Compound  Space group  System  Method  Remark  Result
monoclinic ordered In₀.₅Al₀.₅S  C2/c  -  r2SCAN  -  shear modulus (VRH average) 10.04 GPa; Young's modulus E in the Hill approximation 26.18 GPa; νH 0.303; longitudinal acoustic velocity (polycrystalline average) 3.209 km/s; S-wave velocity of the polycrystalline material 1.706 km/s
tetragonal Ag2 Au1 In1  P4/mmm  constrained to the Pd₂AuIn lattice  HSE06  -  density of electronic states g(E) within roughly 0.2 eV on either side of the Fermi level 0.215 states/eV per atom; mean Fermi speed 13.94 10⁵ m/s
monoclinic S1 Se2 Te1 W2  Cm  -  r2SCAN+rVV10  -  enthalpy of formation -0.55 eV/atom
rhombohedral Ag4 Cd1 N2  R3̄m  -  r2SCAN  -  mass density 8.091 g/cc; average nearest-neighbor distance ⟨dNN⟩ 2.277 Å; lattice parameter a 4.197 Å; lattice parameter c 23.08 Å; average Ag-site bond length (first coordination sphere) 2.659 Å
monoclinic Cu4 Nb1 O12 Ta3  C2  -  r2SCAN+D3(BJ)  -  ΔH_mix relative to CuNbO₃ (C2/m) and CuTaO₃ (C2/m) 1.482 meV/atom
rhombohedral Al2 In3 P2 Sb3  R3m  under biaxial strain of +3% in the (0001) plane  r2SCAN  -  strain perpendicular to the (0001) plane -1.551 %
SrAg2SiS4  I222  -  r2SCAN  -  enthalpy of formation -1.04 eV/atom
monoclinic As1 Ba1 Br2 Sb1 Sr3  Pm  -  r2SCAN  -  avg. distance from Sr to its 6 NNs 3.312 Å; avg. distance from Ba to its 6 NNs 3.406 Å
rhombohedral Hf1 In2 Mg1 O6  R3  -  EV93  -  conduction-band effective mass 0.35 m_e
orthorhombic ordered Sn₀.₅Ge₀.₄Si₀.₁  Imm2  under 4 GPa pressure  PBEsol  without LO-TO splitting  highest optical phonon frequency at Γ 356 cm⁻¹
LaAsO3  R3m  -  PBEsol  -  static dielectric constant κ 8.4
cubic Ge1 Ru2 Ti1  Fm3̄m  [110]–[001] shear strain: +5.4%  HSE06  without LO-TO splitting  highest optical phonon frequency at Γ 282 cm⁻¹
ScZr2HgN  P4/mmm  -  LDA  -  density of electronic states g(E) within roughly 0.2 eV on either side of the Fermi level 0.563 states/eV per atom; shear modulus (VRH average) 85.08 GPa; Young's modulus E in the Hill approximation 216.2 GPa; elastic modulus C11 309.7 GPa; elastic modulus C12 102.0 GPa; elastic modulus C13 81.99 GPa
PtRhCu6  P4/mmm  -  PBEsol  -  enthalpy of formation -0.03 eV/atom
Pb3ZnSe2Te2  Amm2  -  LDA  doubtful: it includes the strain energy of another functional's geometry  enthalpy of formation -0.34 eV/atom
triclinic Ag1 Bi3 Se6  P1̄  -  PBEsol  -  density of electronic states g(E) within roughly 0.2 eV on either side of the Fermi level 0.337 states/eV per atom; shear modulus (VRH average) 12.39 GPa; Young's modulus E in the Hill approximation 33.46 GPa; νH 0.350; longitudinal acoustic velocity (polycrystalline average) 2.679 km/s; S-wave velocity of the polycrystalline material 1.286 km/s
AgZnGaSe3  Cm  -  MACE-MPA-0 (machine-learned potential)  -  shear modulus (VRH average) 17.98 GPa; Young's modulus E in the Hill approximation 48.12 GPa; νH 0.338; longitudinal acoustic velocity (polycrystalline average) 3.732 km/s; S-wave velocity of the polycrystalline material 1.845 km/s; elastic Debye temperature θD 210.5 K
monoclinic C3 In1 N1 Sn3  Pm  -  SevenNet-0 (machine-learned potential)  -  lowest optical-branch frequency at the BZ center (negative for an imaginary mode) 85.06 cm⁻¹
TiIr7  Fm-3m  +2% biaxial strain in the (001) plane  PET-OMat-S (machine-learned potential)  -  lowest optical-branch frequency at the BZ center (negative for an imaginary mode) 83.48 cm⁻¹
Zr3Ti3Ge2Sb  P-62m  -  PBEsol  -  bulk elastic modulus 136 GPa
orthorhombic Mn1 Ni1 O2  Cmmm  -  r2SCAN  doubtful  enthalpy of formation -1.47 eV/atom
trigonal Cd3 Hg1 Se6 Zn2  P3m1  constrained to the Cd₃HgZn₂S₆ lattice  LC-ωPBE  -  calculated lowest direct band-gap energy E_dir 6.177 eV
tetragonal Al1 Mn1 Mo1  P4/nmm  -  HSE12  -  bulk elastic modulus 183 GPa
MoC  Cmcm  at 8 GPa  PET-OMAD-S (machine-learned potential)  -  cell volume per atom 10.5 Å³/atom
CsN3  R-3m  -  HSE06  -  calculated electronic band gap 4.90 eV
trigonal Al1 C1 Hf1 Zr1  P3̄m1  -  r2SCAN+D3(BJ)-ATM  -  enthalpy of formation -0.79 eV/atom
ScTaO4  C2/m  -  HSE06  -  enthalpy of formation -3.34 eV/atom
trigonal Al1 Ge1 P1 S1  P3m1  constrained to the AlPSiS lattice  r2SCAN+D3(BJ)  without LO-TO splitting  highest optical phonon frequency at Γ 467 cm⁻¹
NaSiH  P21/m  -  AM05  without LO-TO splitting  highest optical phonon frequency at Γ 1798 cm⁻¹
tetragonal C2 Si1 Ti1  P4̄m2  uniaxial [100] strain of +1.6%  WC  -  calculated lowest direct band-gap energy E_dir 0.436 eV
monoclinic Ge1 O6 Sn1 Zr1  Cm  -  r2SCAN+D3(BJ)-ATM  -  mean electronic dielectric constant ε∞ 4.087; n_avg (long-wavelength limit, mean over directions) 2.022
V2Mn  I4/mmm  -1.5% biaxial strain in the (110) plane  PET-OMat-S (machine-learned potential)  without LO-TO splitting  highest optical phonon frequency at Γ 369 cm⁻¹